First-principles data

With LAK on r²SCAN geometries, we obtain for a Zn atom (bonded to 3 O; to 4 O without the defect; 2.60 Å from the defect) at an O vacancy (charge 0; the missing O was bonded to 1 Ga and 3 Zn; nearest metals Ga at 1.5 Å, Zn at 1.5 Å, Zn at 2.6 Å, Zn at 2.7 Å and Ga at 3.6 Å) in amorphous form of InGaZnO4 (remark: such values missed their lab check; a learned potential made the glass) a ⁶⁷Zn quadrupole coupling C_Q (eQV_zz/h) of 47.6 MHz.